Calculated properties

Compound & Space group & Theory & Volume [Å^3/atom] \\
\hline
Sc$_2$SeTe$_2$ & #166 & vdW-DF-cx & 27.0 \\